Computed values

Formula	System	Method	Remark	Surface energy (mean of both faces, relative to the crystal and free O2 at 0 K) [J/m²]	Energy relative to the bulk monoclinic (P21/c) phase and free O2 at 0 K [meV per cation]	Energy of the crystal that it was cut from relative to the bulk monoclinic (P21/c) phase [meV per cation]	Energy change from the bare film (per O added as a peroxide, taking up O2, negative if favorable) [eV]	Magnitude of the difference between its faces' vacuum levels [eV]	Change in ionisation energy from the bare film (from the bulk band edge, mean of both faces) [eV]
unsupported (010) nanosheet comprising 6 cationic layers of orthorhombic Pca21-ZrO2	polar axis c, with 2 × (O added as a peroxide) on each face per 27 Å² cell	r²SCAN+rVV10	not checked against measurements	2.19	644.7	34.8	0.078	0.02	1.66